According to PET-OMat-S (machine-learned potential), IrCoPtAl (P4mm) (remark: without LO-TO splitting) has an ω_max(Γ) of 333 cm⁻¹.
According to MACE-MPA-0 (machine-learned potential), lithium zinc phosphate (LiZnPO4) (I-4) (remark: without LO-TO splitting) has an ω_max(Γ) of 950 cm⁻¹.
At the SevenNet-l3i5 (machine-learned potential) level, Ir2PtTi3 (P4/mmm) (remark: without LO-TO splitting) shows an ω_max(Γ) of 265 cm⁻¹.
According to PET-OMAD-S (machine-learned potential), AgSr2 (Pnma) (remark: without LO-TO splitting) has an ω_max(Γ) of 115 cm⁻¹.
According to PBEsol, Au3In5Sb (Imm2) (remark: without LO-TO splitting) has an ω_max(Γ) of 145 cm⁻¹.
According to SevenNet-l3i5 (machine-learned potential), LaTiNi2Ge2 (P-3m1) (remark: without LO-TO splitting) has an ω_max(Γ) of 220 cm⁻¹.
At the MACE-MPA-0 (machine-learned potential) level, C3O2Zr6 (C2/m) (remark: without LO-TO splitting) shows an ω_max(Γ) of 557 cm⁻¹.
According to PET-OMat-S (machine-learned potential), Co3Fe2Ge (P-3m1) (remark: without LO-TO splitting) has an ω_max(Γ) of 257 cm⁻¹.
According to PBEsol, Pb2SSnTe2 (P-3m1) (remark: without LO-TO splitting) has an ω_max(Γ) of 179 cm⁻¹.
At the SevenNet-l3i5 (machine-learned potential) level, CuLaRuY (F-43m) (remark: without LO-TO splitting) shows an ω_max(Γ) of 140 cm⁻¹.
At the PBEsol level, AuPdPt4 (P4/mmm) (remark: without LO-TO splitting) shows an ω_max(Γ) of 207 cm⁻¹.
According to MACE-MPA-0 (machine-learned potential), Nb2Mo3 (R-3m) (remark: without LO-TO splitting) has an ω_max(Γ) of 235 cm⁻¹.
According to AM05, AuMgZn2 (I-4m2) (remark: without LO-TO splitting) has an ω_max(Γ) of 307 cm⁻¹.
According to PBEsol, Ag3Cl4Li (I-42m) (remark: without LO-TO splitting) has an ω_max(Γ) of 328 cm⁻¹.
At the MACE-MPA-0 (machine-learned potential) level, Hf2NZn (R-3m) (remark: without LO-TO splitting) shows an ω_max(Γ) of 324 cm⁻¹.
At the PBEsol level, BiN2STi4 (P-6m2) (remark: without LO-TO splitting) shows an ω_max(Γ) of 581 cm⁻¹.
According to MACE-MPA-0 (machine-learned potential), Al5NbNi4 (P4/mmm) (remark: without LO-TO splitting) has an ω_max(Γ) of 342 cm⁻¹.
At the PET-OMat-S (machine-learned potential) level, orthogersdorffite (nickel arsenic sulfide) (remark: without LO-TO splitting) shows an ω_max(Γ) of 332 cm⁻¹.
At the MACE-MPA-0 (machine-learned potential) level, KRbS4Sb2 (C2) (remark: without LO-TO splitting) shows an ω_max(Γ) of 320 cm⁻¹.
At the PET-OMat-S (machine-learned potential) level, RbCrSe2 (R-3m) (remark: without LO-TO splitting) shows an ω_max(Γ) of 248 cm⁻¹.
At the PBEsol level, Co2HfSc (P4/mmm) (remark: without LO-TO splitting) shows an ω_max(Γ) of 269 cm⁻¹.
According to PBEsol, Co6Pd (R-3m) (remark: without LO-TO splitting) has an ω_max(Γ) of 288 cm⁻¹.
According to MEAM (force field), CoFe6 (R-3m) (remark: without LO-TO splitting) has an ω_max(Γ) of 289 cm⁻¹.
According to SevenNet-l3i5 (machine-learned potential), TaWMo2 (Imm2) (remark: without LO-TO splitting) has an ω_max(Γ) of 222 cm⁻¹.
According to MACE-MPA-0 (machine-learned potential), PbSSeSn (R3m) (remark: without LO-TO splitting) has an ω_max(Γ) of 228 cm⁻¹.
At the PET-OMAD-S+D3(BJ) (machine-learned potential) level, ordered InSe0.75S0.25 (P2/m) (remark: without LO-TO splitting) shows an ω_max(Γ) of 282 cm⁻¹.
At the MACE-MPA-0 (machine-learned potential) level, WCoNi2Si5 (P3m1) (remark: without LO-TO splitting) shows an ω_max(Γ) of 343 cm⁻¹.
At the MACE-MPA-0 (machine-learned potential) level, RuNi4Al5 (P4/mmm) (remark: without LO-TO splitting) shows an ω_max(Γ) of 354 cm⁻¹.
According to PBEsol, ScPt3Ga3 (R-3) (remark: without LO-TO splitting) has an ω_max(Γ) of 267 cm⁻¹.
At the PET-MAD-S 1.6 (machine-learned potential) level, RbTl2F7 (Cmmm) (remark: without LO-TO splitting) shows an ω_max(Γ) of 489 cm⁻¹.
According to r2SCAN, CoAuSn6 (R-3) (remark: without LO-TO splitting) has an ω_max(Γ) of 248 cm⁻¹.
At the SevenNet-0 (machine-learned potential) level, Ir4Nb5Pd (P4/mmm) (remark: without LO-TO splitting) shows an ω_max(Γ) of 180 cm⁻¹.